Calculations on K3Cr2V2F13 [I4/mmm, no. 139] with r2SCAN meta-GGA yield a density of 3.69 g/cc, an energy above the lowest-energy combination of other phases of 91 meV atom⁻¹, a crystal binding energy relative to isolated atoms of 4.56 eV per atom and a DOS at the Fermi level of 0.13 per eV per atom.